Calculated properties

We ran DD-PBE0 on HSE06 geometries on the complex formed by B on a lattice site and N on a lattice site in elemental silicon-I (charge -1, spin 1/2, about C3v symmetry, nucleus: Si with 4 Si at 2.35 to 2.36 Å, 8.13 Å from the atom with the most spin, mean of 3 alike) (remark: sensitive to the k-mesh) and found that its Voronoi spin population of the atom is 0.004 electrons.